First-principles data

Within r2SCAN, CsYMo2O8 (P2/c) is found to have a gap slope with pressure of -5.2 meV/GPa, a calculated gap slope with log volume of 0.19 eV, a calculated least direct gap slope with log volume of 0.18 eV and a hydrostatic bulk modulus of 35.7 GPa.
Ca5SnSe6 (C2/m) was studied in r2SCAN+rVV10 shifted to the HSE06 gap, where its refractive index at long wavelengths equals 2.48, its electronic permittivity equals 6.13, its refractive index at 589 nm equals 2.65, its birefringence at long wavelengths equals 0.002, its birefringence at 589 nm equals 0.004 and its onset of direct absorption at 1 per μm equals 3.09 eV.
cubic FeO6SnSr2 (No. 225) was studied in r2SCAN+U, where its states at the Fermi level per eV per atom of its element (Sr 4d) equals 0.002, its states at the Fermi level per eV per atom of its element (Fe 3d) equals 0.30, its states at the Fermi level per eV per atom of its element (Sn 5s) equals 0.003, its states at the Fermi level per eV per atom of its element (Sn 5p) equals 0.029 and its states at the Fermi level per eV per atom of its element (O 2p) equals 0.18.
Ag2Sb (C2/m) was studied in r2SCAN, where its absorption of a small sphere in water (400 to 700 nm) equals 14 μm²/μm³ and its absorption of a small sphere in water (700 to 1350 nm) equals 4.1 μm²/μm³.
Within r2SCAN, orthorhombic TiYZr (No. 59) is found to have a states at the Fermi level per eV per atom of its element (Y 4d) of 0.23, a states at the Fermi level per eV per atom of its element (Zr 4d) of 0.35 and a states at the Fermi level per eV per atom of its element (Ti 3d) of 0.31.
triclinic BCAO (No. 2) was studied in r2SCAN+U, where its electron density of states mass equals 0.44 m_e, its effective density of conduction states at 300 K equals 7.4e+18 per cm³, its distance to the next conduction band of its spin equals 0.40 eV, its hole mass equals 14 m_e, its hole density of states mass equals 8.9 m_e and its effective density of valence states at 300 K equals 6.6e+20 per cm³.
Within r2SCAN, LiPrGe2 (Pnma) is found to have a permittivity at 633 nm (ε1) of 9.7 and a permittivity at 633 nm (ε2) of 16.
hexagonal Sc3Y (No. 187) was studied in r2SCAN, where its permittivity at 633 nm (ε1) equals 0.09 and its permittivity at 633 nm (ε2) equals 20.
Within r2SCAN, monoclinic Ni2S (No. 15) is found to have a unscreened plasma energy of free electrons of 3.90 eV, a least unscreened plasma energy over polarisations of 3.40 eV, a lowest plasmon of 4.53 eV, a width of clear window above plasmon of 0.00 eV, a sunlight absorbed by an opaque piece of 43 % and a daylight through a 10 nm film of 25 %.
monoclinic Al2H4O9Si2 (No. 9) was studied in r2SCAN+rVV10, where its mean Bader basin volume (Al) equals 3.2 Å³, its mean Bader basin volume (H) equals 2.4 Å³, its mean Bader basin volume (Si) equals 2.7 Å³ and its mean Bader basin volume (O) equals 15.5 Å³.
Within r2SCAN, monoclinic F7HgNa4 (No. 8) is found to have a calculated band gap of 0.00 eV.
Within r2SCAN, tetragonal InLa2Pd4Zn3 (No. 115) is found to have a resistivity times mean free path along worst axis of 22.0 ×10⁻¹⁶ Ω m².
cubic CuMnPtZn (No. 216) was studied in r2SCAN, where its interband ε2 (3 eV) equals 13 and its interband ε2 (5 eV) equals 6.3.
monoclinic Cd7Na6S10 (No. 8) was studied in r2SCAN, where its energy above hull equals 14 meV/atom, its cohesive energy equals 2.89 eV/atom and its density equals 3.80 g/cm³.
orthorhombic Al8Ir2Pd (No. 71) was studied in r2SCAN, where its mean interband ε2 from 800 to 2500 nm equals 27.
cubic CrGa2Rh (No. 225) was studied in r2SCAN, where its magnetisation equals 0.70 T and its spin polarisation at Fermi level equals 75 %.
Ac2HfN2Se2 (I4/mmm) was studied in r2SCAN, where its distance to the next valence band equals 0.00 eV.
cubic Au3Sb4Sc3 (No. 220) was studied in r2SCAN, where its quadrupole coupling size (Sb) equals 257 MHz and its highest NQR line (Sb) equals 77.2 MHz.
Within r2SCAN, tetragonal strontium sulfate (No. 88) is found to have a formation energy of -2.39 eV per atom. As measured, SrSO4 (Pnma) has a formation enthalpy of -2.4956 eV/atom (298 K).
tetragonal La5PtTe4 (No. 139) was studied in r2SCAN+rVV10, where its mean Bader basin volume (La) equals 24.3 Å³, its mean Bader basin volume (Pt) equals 37.9 Å³ and its mean Bader basin volume (Te) equals 41.7 Å³.
tetragonal Ca2Na2O10Ta3 (No. 139) was studied in r2SCAN, where its states at the Fermi level equals 0.086 per eV per atom.
Within HSE06, orthorhombic AgCsLa2S4 (No. 63) is found to have a calculated least direct gap of 2.38 eV and a calculated band gap with spin-orbit coupling of 2.35 eV.
orthorhombic GaNi2Y2 (No. 71) was studied in r2SCAN, where its volume equals 18.4 Å³ per atom.
tetragonal Co2IrV2 (No. 127) was studied in r2SCAN, where its volume equals 12.1 Å³ per atom.